Simulation summary

Cs3 F6 K2 Rb1 (space group C2/m, no. 12)
functional: r2SCAN
zz component of the Rb electric-field-gradient tensor in its principal axis system: 4.29 ×10²¹ V/m²
Rb-site field-gradient asymmetry parameter: 0.06
magnitude of CQ(Rb): 13.9 MHz
highest Rb NQR frequency: 6.94 MHz
zz component of the K electric-field-gradient tensor in its principal axis system: 1.18 ×10²¹ V/m²
K-site field-gradient asymmetry parameter: 0.05

La3 N1 Rh1 Te1 (space group P2₁/m, no. 11)
functional: r²SCAN+rVV10
zz component of the Rh electric-field-gradient tensor in its principal axis system: -6.63 ×10²¹ V/m²
Rh-site field-gradient asymmetry parameter: 0.31
zz component of the N electric-field-gradient tensor in its principal axis system: -1.22 ×10²¹ V/m²
N-site field-gradient asymmetry parameter: 0.35
magnitude of CQ(N): 0.602 MHz
highest N NQR frequency: 0.504 MHz

Cs2 Ge2 I7 Tl1 (space group C2/m, no. 12)
functional: r²SCAN+rVV10
zz component of the Cs electric-field-gradient tensor in its principal axis system: -1.24 ×10²¹ V/m²
Cs-site field-gradient asymmetry parameter: 0.24
magnitude of CQ(Cs): 0.103 MHz
highest Cs NQR frequency: 0.022 MHz
zz component of the Tl electric-field-gradient tensor in its principal axis system: -0.33 ×10²¹ V/m²
Tl-site field-gradient asymmetry parameter: 0.57

Cl1 Li5 S2 (space group P2₁/c, no. 14)
functional: r2SCAN
zz component of the Cl electric-field-gradient tensor in its principal axis system: 1.01 ×10²¹ V/m²
Cl-site field-gradient asymmetry parameter: 0.49
magnitude of CQ(Cl): 1.99 MHz
highest Cl NQR frequency: 1.04 MHz

gallium monoiodide (GaI) (space group I4/mmm, no. 139)
functional: r²SCAN+rVV10
zz component of the Ga electric-field-gradient tensor in its principal axis system: -2.93 ×10²¹ V/m²
Ga-site field-gradient asymmetry parameter: 0.00
magnitude of CQ(Ga): 12.1 MHz
highest Ga NQR frequency: 6.05 MHz
zz component of the I electric-field-gradient tensor in its principal axis system: -2.87 ×10²¹ V/m²
I-site field-gradient asymmetry parameter: 0.00

Fr3Am(PO4)2 (space group P-3m1)
functional: r2SCAN
zz component of the P electric-field-gradient tensor in its principal axis system: -1.93 ×10²¹ V/m²
P-site field-gradient asymmetry parameter: 0.00

NaBaMoF6 (space group P312)
functional: r²SCAN+U
zz component of the Na electric-field-gradient tensor in its principal axis system: 0.42 ×10²¹ V/m²
Na-site field-gradient asymmetry parameter: 0.00
magnitude of CQ(Na): 1.06 MHz
highest Na NQR frequency: 0.529 MHz
zz component of the Ba electric-field-gradient tensor in its principal axis system: -4.31 ×10²¹ V/m²
Ba-site field-gradient asymmetry parameter: 0.00

Co1 Ge2 In3 La3 (space group P-62m, no. 189)
functional: r2SCAN
zz component of the Ge electric-field-gradient tensor in its principal axis system: -12.4 ×10²¹ V/m²
Ge-site field-gradient asymmetry parameter: 0.00
magnitude of CQ(Ge): 58.6 MHz
highest Ge NQR frequency: 9.77 MHz

sodium thiocyanate (NaSCN) (space group Pnma, no. 62)
functional: r2SCAN
zz component of the N electric-field-gradient tensor in its principal axis system: -4.07 ×10²¹ V/m²
N-site field-gradient asymmetry parameter: 0.05
magnitude of CQ(N): 2.01 MHz
highest N NQR frequency: 1.54 MHz
zz component of the S electric-field-gradient tensor in its principal axis system: 22.0 ×10²¹ V/m²
S-site field-gradient asymmetry parameter: 0.04

Fr1 S1 Se2 Sn1 (space group P-1, no. 2)
functional: r²SCAN+rVV10
zz component of the Fr electric-field-gradient tensor in its principal axis system: 10.8 ×10²¹ V/m²
Fr-site field-gradient asymmetry parameter: 0.63
zz component of the Sn electric-field-gradient tensor in its principal axis system: -6.52 ×10²¹ V/m²
Sn-site field-gradient asymmetry parameter: 0.45
zz component of the S electric-field-gradient tensor in its principal axis system: 11.5 ×10²¹ V/m²
S-site field-gradient asymmetry parameter: 0.90

F5 Fr3 Li2 (space group Fmm2, no. 42)
functional: r2SCAN
zz component of the Li electric-field-gradient tensor in its principal axis system: 0.22 ×10²¹ V/m²
Li-site field-gradient asymmetry parameter: 0.20
magnitude of CQ(Li): 0.211 MHz
highest Li NQR frequency: 0.106 MHz

CaMgCu (space group Cmcm)
functional: r2SCAN
zz component of the Ca electric-field-gradient tensor in its principal axis system: -1.10 ×10²¹ V/m²
Ca-site field-gradient asymmetry parameter: 0.77
magnitude of CQ(Ca): 1.08 MHz
highest Ca NQR frequency: 0.218 MHz
zz component of the Mg electric-field-gradient tensor in its principal axis system: 1.50 ×10²¹ V/m²
Mg-site field-gradient asymmetry parameter: 0.09